First-principles data

BaInAlTe₄ (P4/nbm, No. 125), Va_Al⁰, Al-rich growth conditions; r2SCAN+rVV10; E_form: 3.64 eV
LaBi3Te6 (P21/m), neutral Bi vacancy, Bi-rich; r2SCAN; E_form: 1.60 eV
K2Bi8Se13 (C2/m), neutral Se vacancy, Se-rich; r2SCAN+rVV10; E_form: 1.75 eV
cesium pentatitanate (C2/m, No. 12), Va_O⁰, O-rich growth conditions; r2SCAN; E_form: 5.65 eV